DFT results

trigonal CuSrO<sub>6</sub>I (#163) by GGA-PBEsol → density of states within about 0.4 eV of the Fermi energy 0.555 states/eV per atom, ΔE vs. P312 order -0.175 meV per atom
orthorhombic Al<sub>3</sub>Pt<sub>3</sub>NbTi (#25) by r²SCAN → density of states within about 0.2 eV of the Fermi energy 0.570 states/eV per atom
tetragonal NbZrSi<sub>2</sub>As<sub>2</sub> (#99) by PET-OMAD-S (machine-learned potential) → lowest zone-center optical phonon frequency (negative if imaginary) 106.4 1/cm
hexagonal ZrO (#189) by GGA-PBEsol → elastic constant C<sub>33</sub> 375.6 GPa, elastic constant C<sub>44</sub> 141.2 GPa, isotropic Poisson ratio (VRH) 0.258, longitudinal sound speed in the polycrystalline material 7.341 km/s, polycrystalline transverse sound velocity 4.193 km/s, Debye temperature from elastic constants 596.0 K